Computed values

r²SCAN ΔSCF on r²SCAN+rVV10 geometries predicts that a surface Zn atom (bonded to 3 O, and to O of the adsorbate; 1.3 Å below the adsorbate-free surface's top heavy atom; Zn-O 1.96 to 2.00 Å, Zn-adsorbate O 1.93 Å) beside intact adsorbed acetic acid on hydroxylated (0001) surface of wurtzite ZnO with 5.6 bridging OH groups per nm² (at a coverage of 0.92/nm²) (remark: the slab has an unscreened polarization field; at best metastable, as a reacted form is lower; a bond of the surface opens) has a final-state contribution to the Zn 2p3/2 core-level shift relative to the substrate peak of 0.16 eV.